Calculations on a Zn atom (with a share of the trapped electrons; neighbours O at 1.91, 2.00 and 2.12 Å; nearest metal In at 2.63 Å; 4.03 Å from the defect) at interstitial H (charge -1; as a hydroxyl; nearest metals Zn at 2.4 Å, In at 2.7 Å, Ga at 3.0 Å, Zn at 3.4 Å and Zn at 4.0 Å) in amorphous InGaZnO4 of low density (4.75 g/cm³) with LAK ΔSCF on r2SCAN geometries (remark: not checked against measurements; a learned potential made the glass; metals trap two of the electrons, and in HSE06 such forms are almost never as stable as charge +1; includes a lasting rearrangement of the glass; without the cell's charged background, about 0.2 eV higher per unit of positive charge) yield a Zn 2p core-level shift (CLS) from the mean Zn binding energy in the pristine film of -0.11 eV.